Calculated properties

According to HSE06 on r²SCAN+rVV10 geometries, Ho-doped polar orthorhombic ZrO2 (Pca2₁) with Ho on 12.5% of cation sites and charge-compensating vacancies on 3.12% of O sites (stress-free, one quasi-random Zr28Ho4O62 cell, uniform polarization reversal through the tetragonal structure) (remark: not checked against measurements; a more distorted form of the stress-free polar phase is lower; the reversed state isn't stable) has a barrier to reach the tetragonal phase of 7.3 meV per formula unit.